- wurtzite MgTe, +2% biaxial (11-20) strain at constant perpendicular cell length: PET-MAD-S 1.6 (machine-learned potential) energy difference ΔE with respect to the unstrained lattice 6.648 meV atom⁻¹, avg. in-plane stress (+ = tension) 1.513 GPa